Simulation summary

[DD-PBE0 on HSE06 geometries] HfO2 (Pca21), Y on Hf's site next to Zr on Hf's site, charge 0, spin 1/2, about C1 symmetry, nucleus: Hf with 7 O at 2.02 to 2.22 Å, 2.2 Å from the atom with the most spin (remark: the electron may be partly the host's own): ∫(ρ↑ − ρ↓) dV over the atom's Voronoi cell = -0.018 electrons
[harmonic transition-state theory on r2SCAN+rVV10//rev-vdW-DF2] loss of one Cl atom from adsorbed IrCl(CO)3 to the Ir(111) surface, leaving Ir(CO)3* and Cl*, at a C2H5 precoverage of 3.9 per nm², slab cell with a surface area of 1.03 nm² (remark: the same calculation in rev-vdW-DF2 missed its lab check on clean surfaces' barriers; the saddle has no imaginary mode on a rigid slab; may be too fast, as any rise to the separated fragments isn't counted): log10(reaction probability per collision from the gas) at 300 °C, site blocking by the layer ignored = 0.0
[HSE06 on r2SCAN geometries] amorphous indium gallium zinc oxide with an atomic ratio of In:Ga:Zn = 5:1:6, O atom (bonded to 2 In and 1 Zn; to 2 In and 2 Zn without the defect; 3.97 Å from the defect) at interstitial H (charge -1; as a hydroxyl; nearest metals Zn at 2.3 Å, In at 2.5 Å, Ga at 2.8 Å, In at 3.0 Å and Zn at 3.2 Å) (remark: such values missed their lab check; a learned potential made the glass; it may ionize in a larger cell; metals trap two of the electrons, and in HSE06 such forms are almost never as stable as charge +1; includes a lasting rearrangement of the glass): NQCC C_Q for ¹⁷O = 4.33 MHz
[rev-vdW-DF2] Mo((CH3)3CN)2Cl2 adsorbed on Mo(110) precovered with 24.0 B per nm², slab cell with a surface area of 1.75 nm² (remark: an adsorbed state may be short-lived; the search may have missed a lower arrangement of the layer): longest C–N bond in the adsorbed species = 1.55 Å, longest Mo–Cl bond in the adsorbed species = 2.73 Å
[HSE06 on r2SCAN geometries] amorphous indium gallium zinc oxide with an atomic ratio of In:Ga:Zn = 1:4:1, Ga atom (bonded to 5 O at 1.85 to 2.10 Å), pristine, quenched model 4 (remark: such values missed their lab check; a learned potential made the glass): ⁷¹Ga quadrupolar coupling constant C_Q = -19.1 MHz
[r2SCAN+rVV10] α-cristobalite SiO2(101) with 4.9 single silanols per nm², reaction O-H* + GeCl4 + H2O → O-GeCl3* + HCl + H2O (first ligand exchange), 1.63 nm² cell: newly formed Ge–O bond distance in the final state = 1.74 Å
[transition-state theory on r2SCAN+rVV10] (0001) face of β-Si3N4 bearing 6.0 NH2 and 6.0 NH per 100 Å², reaction N-H* + SiH3Me → N-SiH2Me* + H2 (first ligand exchange), A_cell = 1.50 nm² (remark: this method missed its lab check on barriers): log10 surface reaction rate constant (s⁻¹, from the adsorbed state, 300 °C) = -0.6, log10 surface reaction rate constant (s⁻¹, from the adsorbed state, 400 °C) = 1.2
[r2SCAN molecular dynamics] monolayer MoS2, one impact of a neutral 50 eV Ar atom, incidence angle 75° from the surface normal, impact parameters 1.74 and 1.81 Å to two top-layer S atoms, slab at 0 K, depth measured from the topmost host atom, positive inward (remark: one trajectory, not a mean): instantaneous penetration depth of the projectile at 26 fs = -2.50 Å, instantaneous penetration depth of the projectile at 30.2 fs = -2.34 Å, instantaneous penetration depth of the projectile at 44.6 fs = -1.91 Å, instantaneous penetration depth of the projectile at 51.6 fs = -1.85 Å, instantaneous penetration depth of the projectile at 77.8 fs = -2.10 Å, instantaneous penetration depth of the projectile at 99.6 fs = -2.83 Å
[LAK on r2SCAN geometries] CdTe (F-43m) with Na on 3.12% of the Cd sites (4.5×10²⁰ cm⁻³), periodic array of neutral dopants, at the undoped r2SCAN+rVV10 lattice, no spin-orbit coupling (remark: not checked against measurements): VBM energy of the doped crystal relative to the pristine VBM, after alignment at the host cores = 0.044 eV, spectral weight retained by the valence band edge = 98 %, Na share of the VB edge = 0.1 %, ΔEC on doping (host-core aligned) = 0.089 eV, spectral weight PKm(k) of the conduction band edge state = 96 %, CBM weight on Na = 0.2 %
[TASK on r2SCAN+rVV10 geometries] 2H-MoTe2 (P63/mmc) with N on 2.08% of the Te sites (5.4×10²⁰ cm⁻³), bulk layered crystal, periodic array of neutral dopants, at the undoped r2SCAN+rVV10 lattice, no spin-orbit coupling (remark: not checked against measurements; its carriers are neither clearly free nor bound): energy of the conduction valley at K relative to the band edge in the undoped host = 0.027 eV, doping-induced change in the K conduction-valley energy relative to the CBM = -0.106 eV, depth of the K hole valley below the top of the valence band in the undoped host = 0.040 eV
[ωB97M-V/SMD//B3LYP-D4] aqueous-phase Si–Br bond breaking induced by the HF2⁻ ion in Si(SiH3)3–Br (model cluster for halogen-etched silicon), extra explicit waters: 4, etchant: 1 M, mechanism: associative (remark: this method missed its lab check; the change with temperature is unreliable; rough, as its top isn't a saddle): Gibbs free energy of activation ΔG‡ at 80 °C for the greatest climb from the reactants or any previously reached minimum = 25.0 kJ mol⁻¹, log10(k_Eyring/s⁻¹) per bond at 80 °C with 1 mol/L etchant = 9.2
[hybrid DFT (HSE06)] theta-Al2O3, magnesium-for-aluminum substitution, charge 0, spin 1/2, on the Al site with 6 O at a mean 1.93 Å, about C1 symmetry, nucleus: Mg with 6 O at 1.96 to 2.12 Å, part of the defect, 2.12 Å from the atom with the most spin (remark: HSE06, which gave the structure, may spread the hole too far; the isotropic part lacks core polarization): isotropic HFCC of magnesium-25 = 1.83 MHz, anisotropic ²⁵Mg hyperfine coupling constant b (A∥ = a + 2b) = -0.26 MHz
[HSE06 ΔSCF on r2SCAN geometries] monoclinic ZrO2 (P21/c), C on O's site next to Sr on Zr's site, charge -2, on the O site with 4 Zr at 2.15 to 2.27 Å, atom: Sr with 6 O at 2.30 to 2.50 Å and 1 C at 2.54 Å, part of the defect (remark: such values missed their lab check, which had only other elements): Sr 3d XPS chemical shift vs. Sr on the Zr site (q = -2) = 0.26 eV
[RPBE//rev-vdW-DF2] CHOH on the cymene-covered Ru(10-15) surface (0.6 cymene nm⁻²), 1.69 nm² cell, cymene: p-cymene (remark: the same calculation in rev-vdW-DF2 missed its lab check on clean surfaces; the search may have missed a lower arrangement of the layer; the clean surface's cell may differ in width): coverage-induced change in adsorption energy from the clean surface (positive if weaker) = -0.07 eV
[PBEsol on r2SCAN geometries] an extra Bi atom in amorphous W36Si14N50, relaxed from the largest voids, mean over sites (remark: not checked against measurements; a learned potential made the glass; an estimate, as the glass settled further at some sites; the glass settled further at some sites): incorporation energy with respect to bulk Bi = 1.08 eV
[DFT (r2SCAN)] InGaZnO4 (R3m) with Sc on 11.1% of the Zn sites (1.4×10²¹ cm⁻³), crystal with Ga and Zn in separate layers, periodic array of neutral dopants, at the undoped r2SCAN lattice, no spin-orbit coupling (remark: the same calculation in HSE06 missed its lab check): calculated ΔEg on doping (host-like band edges) = 0.179 eV
[ωB97M-V//r2SCAN+rVV10] NF3 on clean GaN(10-10), not dissociated, surface concentration 1.01E14 cm-2 (remark: not checked against measurements; at best metastable, as a reacted form is lower in r2SCAN+rVV10): binding energy to the surface (negative if bound) = -0.41 eV
[DFT (r2SCAN)] cubic RuAl (#221), free-standing (111) nanofilm (thickness 1.12 nm), 13 atomic planes, Al termination on each side, ordered O adsorption on the top surface at 6.5 atoms nm⁻²: adsorption height of O relative to the highest film atom = 0.92 Å, minimum distance between adsorbed O and its nearest Al neighbor = 1.73 Å, minimum distance between adsorbed O and its nearest Ru neighbor = 1.95 Å
[DFT (r2SCAN)] interstitial-type F defect near the boundary of non-crystalline HfO2 on non-crystalline InGaZn4O7, distance to interface 1 = 1.9 Å, in a-HfO2, CN(Hf) = 3 at q = +1, CN(Hf) = 4 at q = -1 (remark: one site in one model; shallow levels aren't counted; includes a wider rearrangement of the stack; the defect moves or rebonds away from this site): lowest-formation-energy charge state with the Fermi level at the valence band edge of amorphous InGaZn4O7 = 1 e, q at EF = E_CBM of amorphous InGaZn4O7 = -1 e
[r2SCAN on HSE06 geometries] alpha-Ge, substitutional boron atom complexed with a substitutional sulfur atom, at the measured lattice, charge 0, spin 1/2, about Cs symmetry, nucleus: Ge with 3 Ge at 2.42 to 2.43 Å, with the most spin (remark: the isotropic part lacks core polarization): ⁷³Ge isotropic HF parameter a = -173 MHz, b(⁷³Ge) (hyperfine tensor with A∥ = a + 2b) = -22.0 MHz
[ωB97M-V//ωB97X-D3(BJ)] gas-phase dissociation YEt2(NH2)⁻ (rearranged) → YEt(NH2) + C2H5⁻ (remark: not checked against measurements): dissociation energy D_0 = 3.33 eV
[ωB97X-D3(BJ)] reactant complex of the gas-phase oxidative addition Pt(acac)2 + CH3OH → PtH(CH3O)(acac)2, singlet; acac: acetylacetonate: r(O–H) of the scissile bond = 0.97 Å, MBO(O–H) for the bond broken during the reaction = 0.95, distance between the Pt and O atoms that become bonded in the reaction = 3.97 Å, MBO(Pt–O) for the bond formed during the reaction = 0.00, distance between the Pt and H atoms that become bonded in the reaction = 3.20 Å, MBO(Pt–H) for the bond formed during the reaction = 0.00
[DFT (r2SCAN)] hexagonal Pd2Si (#189), Ge impurity, chemical potentials bounded by the elemental phases or spontaneous vacancy formation, competing compounds not considered (remark: this method missed its lab check; this route is in doubt): activation energy for Pd-vacancy-mediated diffusion at equilibrium under Pd-rich conditions, referenced to the most stable site = 5.85 eV, Si-rich equilibrium activation enthalpy of diffusion via V_Pd, with its most stable site as the zero of energy = 1.71 eV
[RPBE//rev-vdW-DF2] reaction Sc(Me-amd)Cp2* → Sc(cyclo[CCHCHCHCH])(Me-amd)(Cp)* + H* on Al/Sc-terminated Al3Sc(111) precovered with 2.0 (Cp) per nm², 2.03 nm² cell, Me-amd: N,N'-dimethylacetamidinate (remark: the reactant is unbound in this method, so this means little): activation energy from the adsorbed reactant = 1.69 eV